Computed values

MgPd₃Au₃ intermetallic [P6₃/m] by PBEsol => bulk elastic modulus 160 GPa
scandium zirconium nitride (Sc₂Zr₂N₃) [C2/m] by PBEsol => bulk elastic modulus 179 GPa
Al8N4As3P [Cm] by SevenNet-l3i5 (machine-learned potential) => bulk elastic modulus 90 GPa
NiPS [Pca2₁] by MACE-MPA-0 (machine-learned potential) => bulk elastic modulus 112 GPa
zirconium titanium boride (Zr₃TiB₂) [Cm] by PBEsol => bulk elastic modulus 134 GPa
C₅OTi₆ [C2/m] by MACE-MPA-0 (machine-learned potential) => bulk elastic modulus 271 GPa
GeSiTa₄ [P4/mcc] by PET-OMat-S (machine-learned potential) => bulk elastic modulus 204 GPa
AuInSn intermetallic [F-43m] by PET-OMat-S (machine-learned potential) => bulk elastic modulus 51 GPa
cesium indium bismuth hydride (CsInBiH) [P3m1] by PBEsol => bulk elastic modulus 20 GPa
calcium lanthanum telluride (CaLa₂Te₃) [P-3m1] by PET-OMAD-S (machine-learned potential) => bulk elastic modulus 48 GPa
PtAu intermetallic [P4/mmm] by PBEsol => bulk elastic modulus 228 GPa
ScZr₄Ru₅ intermetallic [P4/mmm] by PBEsol => bulk elastic modulus 189 GPa
BrCl₄Cs₂GeI [I4mm] by r2SCAN => bulk elastic modulus 12 GPa
MgSc₂Zn intermetallic [P4/mmm] by PET-OMAD-S (machine-learned potential) => bulk elastic modulus 56 GPa
Mg₃HfPd₄ intermetallic [P4/mmm] by PET-OMat-S (machine-learned potential) => bulk elastic modulus 94 GPa
TiZr₄In intermetallic [P2/m] by r2SCAN => bulk elastic modulus 98 GPa
Mg₂O₈Si₃ [C2/m] by SevenNet-l3i5 (machine-learned potential) => bulk elastic modulus 170 GPa
V₅Ru₂Fe intermetallic [I4/mmm] by SevenNet-0 (machine-learned potential) => bulk elastic modulus 197 GPa
rubidium sodium lead arsenide (RbNaPb₂As₂) [Cm] by PET-MAD-S 1.6 (machine-learned potential) => bulk elastic modulus 24 GPa
TiRh2Ge [I4/mmm] by r2SCAN => bulk elastic modulus 222 GPa
BaGeP₂ [I-42d] by MACE-MPA-0 (machine-learned potential) => bulk elastic modulus 51 GPa
CsHg2TlTe3Se [P1] by PET-MAD-S 1.6+D3(BJ) (machine-learned potential) => bulk elastic modulus 14 GPa
Hf3TaS2TeSe5 [Pm] by r2SCAN+D3(BJ) => bulk elastic modulus 33 GPa
Cd₃Hg₄STe₆ [Cm] by PET-MAD-S 1.6 (machine-learned potential) => bulk elastic modulus 40 GPa
Sr3SiCl2 [Immm] by PBEsol => bulk elastic modulus 25 GPa
MnP-type MoAs [Pnma] by PBEsol => bulk elastic modulus 192 GPa
CoPt3Ni2 [C2/m] by PBEsol => bulk elastic modulus 253 GPa
As₂Ga₃InN₂ [R3m] by PBEsol => bulk elastic modulus 88 GPa
vanadium tin germanide (V₃SnGe₅) [C2] by PET-OMat-S (machine-learned potential) => bulk elastic modulus 131 GPa
Ge₅Ir₈La₄Si₃ [C2] by PET-MAD-S 1.6 (machine-learned potential) => bulk elastic modulus 134 GPa
Hf₂Ni₂Ga intermetallic [P4/mbm] by SevenNet-0 (machine-learned potential) => bulk elastic modulus 155 GPa
FeIr₅In₄ intermetallic [P4/mmm] by PBEsol => bulk elastic modulus 207 GPa